DFT results

an O vacancy near the interface of orthorhombic Hf0.5Zr0.5O2(100) on amorphous SiO2, 1.8 Å into the orthorhombic Hf0.5Zr0.5O2 from interface 1, at a site bonded to 2 Hf + 1 Zr
functional: r2SCAN
remark: one site in one model; the defect moves or rebonds away from this site; the same calculation in HSE06 missed its lab check
Et − EV (+2/0, o-Hf0.5Zr0.5O2): 4.20 eV